First-principles data

Compound; Symmetry; Case; Method; Remark; Result
monoclinic IGZO; P2/m; Sn–O complex (Sn_{In}–Oᵢ), cation-ordered model, 6-fold O-coordinated In site, mean neighbour distance 2.19 Å, spin moment 1 μB at charge 0 and 0 μB at charge -1; HSE; "one charge is never the lowest (negative U); it has rearranged away from the named sites; the pair isn't bound at some charges"; "transition level above valence band (0/-1) 2.15 eV; transition level below conduction band (0/-1) 0.87 eV"
zinc- and fluorine-doped TiO₂ anatase (1 Zn in place of titanium and 2 F in place of oxygen in 16 formula units); -; lowest in energy of the arrangements tried, relaxed to σ_ij = 0, P-4m2 space group, indexed on the ideal anatase cell with a ≤ b; r²SCAN+rVV10; not checked against measurements; "lattice constant a 3.788 Å; lattice constant b 3.788 Å; lattice constant c 9.533 Å; volume per formula unit 34.20 Å³"
amorphous In-Zn oxide (In:Zn = 1:3); -; "O atom (bonded to 1 In and 3 Zn; 3.66 Å from the defect) at interstitial H (charge -1; as a hydroxyl; nearest metals Zn at 2.4 Å, Zn at 2.9 Å, In at 2.9 Å, Zn at 2.9 Å and In at 3.0 Å)"; HSE06 on r²SCAN geometries; "such values missed their lab check; a learned potential made the glass; it may ionize in a larger cell; metals trap two of the electrons, and in HSE06 such forms are almost never as stable as charge +1; includes a lasting rearrangement of the glass"; quadrupole coupling C_Q of ¹⁷O -1.68 MHz
the gas-phase ligand exchange Ta((CH3)3CN)(N(CH3)2)3 + Al(CH3)2Cl → Ta((CH3)3CN)(N(CH3)2)2Cl + Al(N(CH3)2)(CH3)2; -; -; ωB97M-V//ωB97X-D3(BJ); not checked against measurements; "reaction enthalpy at 298 K -17.5 kJ/mol; Gibbs energy of reaction at 100 °C and 1 bar -17.2 kJ/mol; Gibbs energy of reaction at 200 °C and 1 bar -17.3 kJ/mol; Gibbs energy of reaction at 300 °C and 1 bar -17.4 kJ/mol; Gibbs energy of reaction at 400 °C and 1 bar -17.5 kJ/mol"
amorphous In-Ga-Zn oxide (In:Ga:Zn = 1:2:1); -; "Zn atom (bonded to 4 O; 2.57 Å from the defect) at interstitial H (charge -1; as a hydroxyl; nearest metals Ga at 2.2 Å, Zn at 2.4 Å, Zn at 2.5 Å, Ga at 2.5 Å and Zn at 2.6 Å)"; r²SCAN; "such values missed their lab check; a learned potential made the glass; metals trap two of the electrons, and in HSE06 such forms are almost never as stable as charge +1; includes a lasting rearrangement of the glass"; "quadrupole coupling C_Q of ⁶⁷Zn -27.8 MHz; field-gradient asymmetry η 0.60"
amorphous ternary oxide containing indium and zinc in a mole ratio of 1 to 2; -; "O vacancy with one H 2.7 Å away (charge 0; as H on metal; the missing O was bonded to 1 In and 3 Zn; the metals nearest to the vacant site are Zn at 1.8 Å, Zn at 1.9 Å, Zn at 1.9 Å, In at 2.6 Å and In at 2.9 Å)"; HSE; "not checked against measurements; a learned potential made the glass; it may ionize in a larger cell"; energy relative to the mean of the two neighbouring charge states (positive if this form is never stable) 1.32 eV
α-cristobalite SiO₂(101) with a single-silanol density of 4.9 nm⁻²; -; "reaction O-SiH2(NEt2)* + H2O → O-SiH(NEt2)(OH)* + H2 (co-reactant's ligand exchange; following O-H* + SiH2(NEt2)2 → O-SiH2(NEt2)* + HNEt2; the grafted Si is bonded to one O of the surface), lateral cell size 1.63 nm²"; r²SCAN+rVV10; -; "highest occupied level of the slab (after the step, with any gaseous product gone, relative to vacuum) -5.93 eV; lowest unoccupied level of the slab (after the step, with any gaseous product gone, relative to vacuum) -1.01 eV; change in the cell's outward dipole (after the step, with any gaseous product gone, from the surface before the step) 0.02 e Å"
the gas-phase addition MoO2Cl2 + SiCl(CH3)3 → MoO(Si(CH3)3(O))Cl3; -; -; transition-state theory with Eckart tunneling on ωB97M-V//ωB97X-D3(BJ); "not checked against measurements; may be far slower at low pressure"; "log10 of the rate constant in cm³ molecule⁻¹ s⁻¹ (100 °C, high-pressure limit) -28.0; log10 of the rate constant in cm³ molecule⁻¹ s⁻¹ (200 °C, high-pressure limit) -25.4; log10 of the rate constant in cm³ molecule⁻¹ s⁻¹ (300 °C, high-pressure limit) -23.7; log10 of the rate constant in cm³ molecule⁻¹ s⁻¹ (400 °C, high-pressure limit) -22.4"
amorphous In-Ga oxide (In:Ga = 2:1); -; "In atom (bonded to 6 O; 2.85 Å from the defect) at interstitial H (charge +1; as a hydroxyl; nearest metals In at 2.5 Å, Ga at 2.6 Å, In at 2.6 Å, Ga at 2.8 Å and In at 2.8 Å)"; LAK on r²SCAN geometries; "such values missed their lab check, which had only other elements; a learned potential made the glass; the sign means little, as η is near 1"; quadrupole coupling C_Q of ¹¹⁵In -229 MHz
F_ad on the S-terminated surface of free-standing monolayer WSSe (Janus 2H); -; -; HSE; -; "most stable charge with Fermi level in mid gap 0.00 e; highest stable charge 1 e; lowest stable charge -1 e"
amorphous ternary oxide containing gallium and zinc in a mole ratio of 1 to 1; -; O atom (neighbours Ga at 1.85 Å (which has 4 O), Ga at 1.96 Å (5 O), Zn at 2.03 Å (4 O)), no defects, quench #4, broadening = 1 eV, energy calibrated to expt. ZnO peak; LAK with a full core hole on r²SCAN geometries; "such values missed their lab check; a learned potential made the glass"; "onset of the O K-edge absorption (where the cross-section reaches 0.25 Mb) 532.46 eV; centroid of the O K-edge absorption (over 528 to 548 eV) 538.27 eV; peak energy of the O K-edge absorption (1st of 2 peaks) 534.5 eV; peak energy of the O K-edge absorption (2nd of 2 peaks) 546.1 eV"
initially unpassivated molybdenum (211) surface with nitrogen adsorbed to an areal density of 6.2 atoms/nm²; -; removal of one surface atom as Mo(g), A = 0.97 nm² per surface cell; RPBE//r²SCAN+rVV10; "not checked against measurements; an upper bound; its electronic state is in doubt; r2SCAN+rVV10's magnetism here may be an artefact"; removal energy (at the easiest site found, with any ligands taken from the surface) 6.05 eV
Hf₀.₅Zr₀.₅O₂/SiO₂ bilayer on (001) silicon; -; "O atom (bonded to 2 Hf at 1.97 to 2.31 Å and 1 Zr at 2.16 Å; 3.5 Å from the defect's centre; 2.3 Å into the amorphous Hf0.5Zr0.5O2 from the SiO2/Hf0.5Zr0.5O2 interface nearest the channel's lower face) at interstitial H (charge -1; 4.4 Å into the amorphous Hf0.5Zr0.5O2 from the SiO2/Hf0.5Zr0.5O2 interface nearest the channel's lower face) in a stack"; HSE06 ΔSCF; "atoms' shifts narrowly missed their lab check; one small model of the interface; includes a wider rearrangement of the stack; includes this model's interface dipole; not converged with the cell's size"; core-level O 1s binding-energy shift (relative to the mean line inside the amorphous SiO2 on the channel's upper face without the defect) -2.00 eV
WS2; -; recoiling S atom, 2H polytype, bonded to 3 W, 150-atom cell at 0 K, at r2SCAN+rVV10's lattice, kicked about 3° off [10-10], 65° from pointing at a bonded neighbour, on a line that passes 1.4 Å from the W atom 3.7 Å ahead; r²SCAN molecular dynamics; "not checked against measurements; may be off, as a trajectory didn't conserve energy well; from the kinematics of one head-on collision with a free atom"; "minimum Xe ion energy to give the threshold recoil (for any lasting damage) 37.6 eV; minimum electron energy to give the threshold recoil (for any lasting damage) 273 keV"
HF₂⁻-induced cleavage of the Si-C bond of SiF₃-CF₃ in water (cluster model of an as-deposited or plasma-treated low-k film); -; 1 M etchant, 3 more waters treated explicitly, associative channel; PBE0-D3(BJ)/SMD//B3LYP-D4; this method missed its lab check; "Gibbs energy barrier at 25 °C (largest rise from the reactants or any minimum reached first) 110.6 kJ/mol; log10 of the Eyring rate per bond in s⁻¹ (25 °C, 1 mol/L of etchant) -6.6"
amorphous ternary oxide containing indium and gallium in a mole ratio of 1 to 5; -; O atom (neighbours Ga at 1.88 Å (which has 5 O), In at 2.01 Å (4 O), In at 2.09 Å (6 O)), no defects, quench #7, broadening = 1 eV, energy calibrated to expt. ZnO peak; r²SCAN with half a core hole; "not checked against measurements; a learned potential made the glass"; "peak cross-section of the O K-edge absorption (1st of 3 peaks) 0.91 Mb; peak cross-section of the O K-edge absorption (2nd of 3 peaks) 0.85 Mb; peak cross-section of the O K-edge absorption (3rd of 3 peaks) 0.53 Mb"
amorphous ternary oxide containing gallium and zinc in a mole ratio of 1 to 5; -; "O atom (bonded to 2 Ga and 1 Zn; 3.02 Å from the defect) at an O vacancy holding one H (charge +1; as H on metal; the missing O was bonded to 1 Ga and 2 Zn; nearest metals Ga at 1.7 Å, Zn at 1.9 Å, Zn at 2.1 Å, Ga at 3.2 Å and Zn at 3.2 Å)"; r²SCAN; "such values missed their lab check; a learned potential made the glass"; "quadrupole coupling C_Q of ¹⁷O 4.42 MHz; field-gradient asymmetry η 0.84"
ZB indium phosphide; -; Mg–N complex (Mg_{In}–N_{P}), charge -1, C3v symmetry, local vibrational mode: the 2nd highest of 4, 2-fold degenerate; r²SCAN; -; "harmonic wavenumber 453 cm-1; harmonic wavenumber (64-site cell, one k-point) 454 cm-1; harmonic wavenumber (¹⁵N in place of ¹⁴N at the defect's N) 438 cm-1"
cubic osmium monosilicide; Pm-3m; substrate-free layer, 1.25 nm thick, parallel to the (110) plane, number of atomic layers N = 6; RPBE on rescaled r²SCAN geometries; this method missed its lab check on elements' work functions; work function 4.91 eV
cubic zinc-blende AlN with 8.33% of the cations substituted by Sb; -; zero stress, one Al₄₄Sb₄N₄₈ special quasirandom structure (SQS); HSE06 on r²SCAN+rVV10 geometries; not checked against measurements; energy relative to the wurtzite phase 39.1 meV per formula unit
CH₂CHCHCH₂-precovered Ru(0001) (2.0 CH₂CHCHCH₂ per nm²) with adsorbed CH₂CH₂I; -; lateral cell area: 1.02 nm²; optB88-vdW//rev-vdW-DF2; "the same calculation in rev-vdW-DF2 missed its lab check on clean surfaces; an adsorbed state may be short-lived"; formation energy (against CH4(g), HI(g) and H2(g)) 0.65 eV
monoclinic hafnium oxide; P2₁/c; C–Si complex (C_{O}–Si_{Hf}), 4-fold Hf-coordinated O site, mean distance 2.20 Å, total magnetic moment 0 μB for q = 0 and 1 μB for q = -1; r²SCAN; "it has rearranged away from the named sites; one charge is never the lowest (negative U); a lower electronic state was found; from an extrapolated curve; such values missed their lab check"; relaxation energy (charge -1, from the geometry of charge 0) 2.71 eV
structurally amorphous CoSi; -; liquid-quenched, ferromagnetic initialisation, clamped nuclei; PBEsol + Kubo-Greenwood; "this method missed its lab check on glasses; the true value may be far higher, owing to localization; a learned potential made the glass"; "residual resistivity of one spin channel alone (spin parallel to the starting moments) 560 μΩ cm; residual resistivity of one spin channel alone (spin antiparallel to the starting moments) 570 μΩ cm"
SiH3Cl adsorbed on Si-terminated PtSi(011) (axes b < a < c) precovered with 4.4 PF3 per nm²; -; lateral cell area: 1.58 nm²; rev-vdW-DF2; "the layer rearranges into a lower form than its reference; the search may have missed a lower arrangement of the layer"; "net Bader charge on the adsorbate 0.02 e; work function change on adsorption 0.08 eV; highest harmonic wavenumber of the adsorbate 2212 cm-1"